Computed values

compound & symmetry & system & functional & result \\
\hline
tetragonal Rh4NiIn5(110) & No. 123 & 8.8-Å-thick slab & r²SCAN+rVV10 & surface energy per unit area 1.49 J/m² \\
hexagonal LaIr3Ni2 & No. 191 & cobalt dopant on a nickel site, 1 in every 12 substituted & r2SCAN & electronic density of states near the Fermi level (within about 0.4 eV) 0.885 states/eV per atom; near-EF spin polarization -4.80 %; total magnetic moment per cell 1.679 μB; maximum atom-resolved spin moment 1.803 μB \\